Task: estimate the DFT-HSE06 result for TiAl2 (I41/amd).
Answer: DOS within ~0.4 eV of EF 0.327 states/eV per atom